First-principles data

Q: What does HSE06-D3(BJ)//r2SCAN+rVV10 give for the etch reaction MnCl2(s) + CH3CN(g) → MnCl2(CH3CN)(g) of bulk MnCl2 (R-3m) (remark: only r2SCAN+rVV10 has a lab check's verdict)?
A: The ΔE_overall per atom removed is 1.55 eV.

Q: What does RPBE//rev-vdW-DF2 give for CH3CH2OH* → CH2CH2OH* + H* on Ir(111) already carrying 2.9 × 10¹⁴ CH2CHCH2/cm² (surface cell area 1.03 nm²) (remark: any barrier to entering the layer is left out)?
A: The TS energy vs. gas-phase reactant is 2.01 eV.

Q: What does LAK on r2SCAN geometries give for an O atom (bonded to 2 In and 3 Zn at 2.08 to 2.30 Å) in amorphous In-Zn oxide (In:Zn = 2:1) (defect-free, quenched sample 3) (remark: such values missed their lab check; a learned potential made the glass; the sign means little, as η is near 1)?
A: The ¹⁷O C_Q is 1.74 MHz.

Task: estimate the r2SCAN on HSE06 geometries result for S on C's site in C (Fd-3m) (charge -1, spin 1/2, about C2v symmetry, nucleus: S with 4 C at 1.71 to 1.80 Å, part of the defect and with the most spin) (remark: probably depends on the cell's size).
Answer: C_Q(³³S) 12.7 MHz and atomic spin population (Voronoi partitioning) 0.265 electrons

Task: estimate the r2SCAN result for Ti at the coincidence interface of Ir(111) with N-terminated wurtzite AlN(000-1) (substituting on the most compressed Ir site, one solute atom per 0.77 nm², matched at 4:3 surface cells, rotated by 30°, AlN strained by 1% and 1%) (remark: not checked against measurements; an idealized interface, with no sites tried inside the AlN).
Answer: segregation energy relative to a substitutional site in bulk Ir (negative = favorable segregation) 0.23 eV

Task: estimate the PBEsol result for cadmium selenide (CdSe) (#186) (wurtzite-type, sheared along [-12-10] on (10-10) with the remaining stresses relaxed to zero).
Answer: shear force per unit deformed area at 21% shear strain 2.12 GPa, shear force per unit deformed area at 24.5% shear strain 2.20 GPa, shear force per unit deformed area at 28% shear strain 2.23 GPa and shear force per unit deformed area at 31.5% shear strain 2.16 GPa

Q: What does DD-PBE0 on HSE06 geometries give for the (Li_Mg + B_Mg) complex in magnesia (MgO) (charge -1, spin 1/2, about Cs symmetry, nucleus: O with 1 B at 1.58 Å and 5 Mg at 2.08 to 2.36 Å, 1.58 Å from the atom with the most spin)?
A: The isotropic hyperfine parameter a for ¹⁷O is -64.6 MHz, the ¹⁷O anisotropic HFCC A_aniso (A∥ = A_iso + 2A_aniso) is -5.83 MHz, the ¹⁷O quadrupolar coupling constant C_Q is -4.41 MHz and the atomic spin population (Voronoi partitioning) is 0.043 electrons.

Task: estimate the r2SCAN result for a Cl_S center in sphalerite (zinc sulphide) (net charge +1 e).
Answer: mean QTAIM charge q(Zn) of 4 atoms 2.6 Å from the centre of the defect 0.96 e and mean QTAIM charge q(S) of 12 atoms 3.8 Å from the centre of the defect -0.93 e